Simulation summary

Task: estimate the DFT (r2SCAN) result for Lomer edge dislocation with an Zn interstitial in Si (Fd-3m) (Burgers vector 1/2⟨110⟩, line along ⟨110⟩, glide plane (001), core structure: 5/7 ring, one defect per 15.4 Å of line) (remark: this method missed its lab check; the crystal between the cell's cores is strongly sheared).
Answer: defect–dislocation interaction energy, attraction counted as positive, Fermi energy 0.21 eV above the valence band edge 1.11 eV and defect–dislocation interaction energy, attraction counted as positive, Fermi energy 0.54 eV above the valence band edge 1.30 eV